First-principles data

According to r²SCAN, Sc<sub>3</sub>Pd<sub>7</sub> (1 0 0) (C2/m, no. 12) (21.1 Å film) has a work function of 3.6 eV.

According to HSE06, a thin film exposing the (001) face of Hf<sub>4</sub>VC<sub>5</sub> (about 11 Å thick ({100} on the underlying cubic axes), with Ge for the outermost C) has a work function of 4.2 eV.

At the r²SCAN level, a neutral Sb vacancy (3-fold site) in a sheet of Sb<sub>2</sub>AsS<sub>2</sub> (30-atom cell) (remark: doubtful) shows a work function of 4.6 eV.

At the LDA level, CdBiSb (11-20) (P3m1, no. 156) (6.4 Å film) shows a work function of 4.3 eV.

According to EV93, Zr<sub>4</sub>ZnGaC<sub>2</sub> (11-20) (P-6m2, no. 187) (4.9 Å film) has a work function of 2.8 eV.

According to LDA, the (110) surface of AgSn (I4/m) (22.5 Å film) has a work function of 4.4 eV.

At the r²SCAN level, Ta<sub>5</sub>Mn<sub>4</sub>Fe (1 1 0) (P4/mmm, no. 123) (4.3 Å film) (remark: doubtful) shows a work function of 4.5 eV.

According to PBEsol, TiCu<sub>2</sub>Ga (1 1 0) (Fm-3m, no. 225) (4.2 Å film) has a work function of 4.4 eV.